DFT results

When InGa3AlAs2Sb3 [Cm] is calculated with r²SCAN, the mean distance from Ga to its 4 nearest neighbours is 2.573 Å and the mean distance from In to its 4 nearest neighbours is 2.781 Å. When Al2Ga2GeO8 [C2/m] is calculated with r²SCAN, the mean distance from Ga to its 4 nearest neighbours is 1.952 Å and the mean distance from Al to its 4 nearest neighbours is 1.765 Å. When ZnCdAl2Ga2O8 [C2/m] is calculated with HSE, the mean distance from Ga to its 4 nearest neighbours is 1.996 Å and the mean distance from Al to its 4 nearest neighbours is 1.815 Å. When In2Ga3As4P [Cm] is calculated with r²SCAN, the mean distance from Ga to its 4 nearest neighbours is 2.450 Å and the mean distance from In to its 4 nearest neighbours is 2.610 Å.